Compound & System & Method & Remark & Result \\
\hline
ML WS2/ML Al2Se3 vdW heterostructure (Al2Se3 in the polar α-In2Se3 phase) & 2×2 on √3×√3, rotated 30°, strain on the polar layer, value with P pointing at WS2 minus value with P pointing away from it & rev-vdW-DF2 & not checked against measurements; sensitive to the choice of valence shells & change in total energy per unit area 0.35 meV/Å² \\
ML PtS2/ML Ga2Te3 vdW heterostructure (Ga2Te3 in the polar α-In2Se3 phase) & 2×2 on √3×√3, rotated 30°, strain on the polar layer, value with P pointing at PtS2 minus value with P pointing away from it & r²SCAN+rVV10 & not checked against measurements; rough, as the gap is nearly or fully closed & change in total energy per unit area 0.76 meV/Å²; change in the electric potential rise from the lower to the upper vacuum region 1.681 V; mean electrostatic potential shift Δφ at the atoms of PtS2 minus that at the atoms of the polar layer 0.803 V \\
monolayer PtSe2 on a polar monolayer of CuInP2Se6 & √3×√3 on 1×1 cells, rotated by 30°, the polar layer strained to fit, as the polar layer's dipole switches from away from PtSe2 to toward it & optB86b-vdW & not checked against measurements; sensitive to the choice of valence shells & change in total energy per unit area -0.63 meV/Å² \\
bilayer heterojunction with a HfSe2 top layer and a polar CuBiP2Se6 bottom layer & √3×√3 on 1×1, rotated 30°, polar layer strained to match, dipole switched from pointing away from HfSe2 to pointing toward it & rev-vdW-DF2 & not checked against measurements; sensitive to the choice of valence shells & change in total energy per unit area -0.24 meV/Å² \\